NbSiC2 (No. 160), (11-20) surface, slab thickness = 9.6 Å by PET-OMAD-S (machine-learned potential) => surface energy 1.95 J/m²